DFT results

At the transition-state theory on r2SCAN+rVV10 level, the reaction O-H* + Hf(NMe2)4 → O-Hf(NMe2)3* + HNMe2 (Hf(NMe2)4 = tetrakis(dimethylamido)hafnium) at a full inhibitor layer of 1,3-dimethylimidazol-2-ylidene (bound by IMe + H* → C5H9N2*; 0.7 per nm²) on OH-terminated amorphous SiO₂ (4.1 OH nm⁻²) (at a gas pressure of 10 Pa, in a 1.45 nm² simulation cell) (remark: not checked against measurements; from a constrained structure, not a true saddle; one patch of a glass that a learned potential made; the slab has a lower form; with estimated vibrations) shows a log₁₀ of the net reaction rate per surface site (s⁻¹) at 150 °C, side reactions ignored of 3.7, a log₁₀ of the net reaction rate per surface site (s⁻¹) at 250 °C, side reactions ignored of 2.2 and a log₁₀ of the net reaction rate per surface site (s⁻¹) at 350 °C, side reactions ignored of 1.0.